{"compound": "CoFeF6", "space_group": "P21", "method": "r2SCAN+U", "calculated least direct gap [eV]": 2.32}
{"compound": "CuAuI4", "space_group": "C2/c", "method": "PBE", "volume [Å³ per atom]": 42.1}
{"compound": "LiNi2MnO4", "space_group": "I4/mcm", "method": "r2SCAN+U", "calculated band gap [eV]": 0.00}
{"compound": "Au(AsF6)F2", "space_group": "P-1", "method": "r2SCAN+D4", "volume [Å³ per atom]": 14.0}
{"compound": "LaNi4Cu2Ge2", "space_group": "Cmcm", "method": "r2SCAN", "density [g/cm³]": 7.95, "energy above competing phases [meV/atom]": 127, "cohesive energy [eV/atom]": 4.49, "states at Fermi level [per eV per atom]": 0.67}
{"compound": "CsTl2SbF6", "space_group": "R3", "method": "r2SCAN+rVV10", "density [g/cm³]": 6.30, "energy above competing phases [meV/atom]": 62, "cohesive energy [eV/atom]": 3.74}
{"compound": "Ca2Ag3Al14", "space_group": "R-3m", "method": "r2SCAN", "volume [Å³ per atom]": 18.4}
{"compound": "Fe5Rh2Ga", "space_group": "I-4m2", "method": "r2SCAN", "density [g/cm³]": 9.07, "cohesive energy [eV/atom]": 4.86, "states at Fermi level [per eV per atom]": 0.422}
{"compound": "LiCeCuP2", "space_group": "P3m1", "method": "r2SCAN", "bulk modulus [GPa]": 83}
{"compound": "Mn7TeO12", "space_group": "R-3", "method": "r2SCAN", "remark": "the magnetic order is undecided", "largest atomic moment [μB]": 3.88, "magnetisation [T]": 1.31, "size of the spin polarisation at Fermi level [%]": 100, "lead of parallel spins over the best other order [meV per magnetic atom]": -7}
{"compound": "YCuSe2", "space_group": "P3m1", "method": "r2SCAN", "calculated least direct gap [eV]": 1.78}
{"compound": "CsRb2K2Br5", "space_group": "C2/m", "method": "r2SCAN+rVV10", "volume [Å³ per atom]": 43.8}
{"compound": "Cs2NaYF6", "space_group": "Fm-3m", "method": "PBE", "net magnetic moment [μB per atom]": 0.00}
{"compound": "Rb2BaCl4", "space_group": "I-42d", "method": "PBE", "calculated least direct gap [eV]": 5.06}
{"compound": "ScPtHg", "space_group": "F-43m", "method": "r2SCAN", "shear modulus [GPa]": 6, "Young's modulus [GPa]": 17}
{"compound": "Na3Ni2SbO6", "space_group": "Fddd", "method": "r2SCAN", "density [g/cm³]": 5.26, "energy above competing phases [meV/atom]": 18, "cohesive energy [eV/atom]": 4.31}